Simulation summary

DFT (PBEsol) run on Cu2InGaTe4 (space group I-4), neutral In vacancy, 32-atom cell finished: average displacement of first-nearest-neighbor atoms away from the defect site = -0.279 Å, maximum host-atom displacement = 0.284 Å
optB86b-vdW run on RuWO4 (space group P-421m), point defect P_O (next to 2 Ru and 1 W), substitution level 1/16 (remark: doubtful: it includes the strain energy of another functional's geometry) finished: energy of substitution = 4.11 eV
DFT (PBE) run on MoC, (10-10)-oriented film, roughly 8 Å in thickness, outermost C sites occupied by P finished: workfunction = 4.94 eV
optB88-vdW run on (110)-oriented ZnTi2Si surface (space group Pmmm), film 9.0 angstroms in thickness finished: average DOS within approximately ±0.2 eV of the Fermi level = 1.078 states/eV per atom
DFT-LDA run on (11-20)-oriented Cd2PI surface (space group R3m), film 8.7 angstroms in thickness finished: electron affinity = 4.22 eV
DFT (PBEsol) run on Ti4NbN5 (space group C2/m), neutral B interstitial, 30-atom cell, from the pure elements finished: E_form = 4.28 eV
rev-vdW-DF2 run on Hf2TiS6 (space group C2/m), sheet, 2 layers finished: IP = 6.32 eV
MACE-MPA-0+D3(BJ) (machine-learned potential) run on BiLiCl2Br2 (space group Cmmm), isolated sheet, 1 layer thick finished: E_f = -1.29 eV atom⁻¹
DFT (PBE) run on Ga5InAs6 (space group Cm), point defect Fe_Ga (site 4 of 5), 10% Fe substitution (remark: doubtful: the moment doesn't fit the electron count, so bands are partly filled on this k-mesh) finished: net spin magnetisation per cell = 3.681 μ_B, largest single-site spin moment (m_max) = 2.981 μ_B
DFT-LDA run on Co2MoTi3 (space group Fmm2) finished: average DOS within approximately ±0.2 eV of the Fermi level = 1.291 states/eV per atom
PBE+D3(BJ) run on In2SeS (space group R3m), sheet, 4 layers (remark: doubtful) finished: electron affinity = 4.53 eV
PBE+D3(BJ) run on VMoW2S8 (space group Pmm2), point defect Sb_W (site 1 of 2), substitution level 1/4 finished: average DOS within approximately ±0.4 eV of the Fermi level = 0.371 states/eV per atom
PBE+D3 run on akimotoite (MgSiO3) (space group R-3), point defect Bi_Mg, substitution level 1/8 (remark: doubtful: it includes the strain energy of another functional's geometry) finished: energy of substitution = 8.83 eV
r2SCAN meta-GGA run on Al4Ni5Cu7 (space group P-43m) finished: computed band gap = 0.00 eV
PBE+D3(BJ) run on VMoS2Te2 (space group P3m1), point defect Mo_V^{0}, 24-atom supercell (remark: doubtful) finished: average DOS within approximately ±0.4 eV of the Fermi level = 0.343 states/eV per atom, spin polarization ratio near the Fermi energy = -22.56 %
r2SCAN meta-GGA run on SnGeSi4N8 (space group Pm), point defect V_Si^{0} (site 1 of 4), pure-element reservoirs, 28-atom supercell (remark: doubtful: it includes the strain energy of another functional's geometry) finished: E_form = 11.39 eV